Calculations on a (0 0 1)-oriented surface of SrPd2Sb (Pnma) (film 9.5 angstroms in thickness) with GGA-PBEsol yield an E_surf of 1.01 J m⁻².

Calculations on a (1 1 0)-oriented surface of Ag2SnTe3 (Cmc21) (film 13.5 angstroms in thickness) with r²SCAN+SOC (remark: doubtful: it includes the strain energy of another functional's geometry) yield an E_surf of 0.25 J m⁻².

With r²SCAN, we obtain for a (1 0 0)-oriented surface of VRh2Ga (I4/mmm) (film 3.9 angstroms in thickness) an E_surf of 2.17 J m⁻².

Calculations on the (001) surface of HfNi4P2 (P42/mnm) (7.1 Å film) with MACE-MPA-0 (machine-learned potential) yield an E_surf of 1.97 J m⁻².